compound, symmetry, method, remark, TO phonon wavenumber at the Brillouin zone centre [1/cm], measured
B1 PbTe, -, BEEF-vdW, "negative for an imaginary frequency, though too near zero to be told from a real one", -13.0, zone-centre TO phonon 32 cm⁻¹
zinc-blende BP, F-43m, revPBE+D3, -, 838, zone-centre TO phonon 24.6 THz
Cs2AgBiBr6 (cesium silver bismuth bromide), "Fm-3m, cubic", r²SCAN+rVV10, the highest polar mode's, 149, -
NaCl (sodium chloride), -, AM05, -, 151, "zone-centre TO phonon 164 cm⁻¹ (approximate, single infrared absorption band)"
RbClO3, "R3m, rhombohedral", r²SCAN+rVV10, the highest polar mode's, 942, -
RbFeMo2O8, P-3m1, DFT-r2SCAN, the highest polar mode's, 966, -
Ruddlesden-Popper Sr2TiO4, -, DFT (LDA), the highest polar mode's, 574, -
matlockite-type BiOI, -, r²SCAN+rVV10, the highest polar mode's, 449, -
Al2W3O12, Pbcn, revPBE+D3, D3 may have made this false; the highest polar mode's, 1028, -
galena (PbS), -, optB86b-vdW, -, 69.9, zone-centre TO phonon 65.3 cm⁻¹ (300 K)
YbTe (ytterbium telluride), "Fm-3m, cubic", optB88-vdW, -, 115, zone-centre TO phonon 98 cm⁻¹ (IR)
cubic SrF2, "Fm-3m, cubic", r²SCAN+D4, -, 224, "zone-centre TO phonon 217 cm⁻¹ (fluorite, F1u mode, infrared)"